Task: estimate the HISS result for a rhombohedral Ag2AlCuSc4(11-20) slab [R-3m, rhombohedral] (7.1-Å-thick slab).
Answer: density of electronic states g(E) within roughly 0.2 eV on either side of the Fermi level 0.617 states/eV per atom

Q: What does r2SCAN give for a monoclinic Hf2Ni2Zn3(100) slab [C2/m, monoclinic] (8.2-Å-thick slab)?
A: The density of electronic states g(E) within roughly 0.2 eV on either side of the Fermi level is 0.698 states/eV per atom.